Computed values

bare Rh(111), surface Rh atom (bonded to H and 9 Rh; level with the adsorbate-free surface's top heavy atom; one of 3 alike) beside the adsorbed product of the step N2H4 → NHNH2* + H* (N2H4 dissociates at a bond to H), coverage 1.01 per nm² by RPBE ΔSCF on r2SCAN+rVV10 geometries (remark: the product may have lower forms) => Rh 3d5/2 BE (vs. E_F, one-point calibration to experiment) 306.82 eV, rhodium 3d5/2 core-electron binding energy shift (ΔCEBE) from the same level in the substrate -0.40 eV